Computed values

Within r2SCAN, CrB-type PtTh is found to have an isotropic aggregate VS of 1.369 km s⁻¹ and an elastic-constant Debye temperature TD of 158.6 K.
6H-GeC (space group P63mc, no. 186) (initially P63mc, polymorph 1) was studied in PET-MAD-S 1.6+D3(BJ) (machine-learned potential), where its isotropic aggregate VS equals 5.037 km s⁻¹ and its elastic-constant Debye temperature TD equals 725.5 K.